DFT results

Ca2AgO6I (space group R3), +4.5% uniaxial strain along [1-100] by DFT-r2SCAN → uniaxial stress, positive in tension 4.159 GPa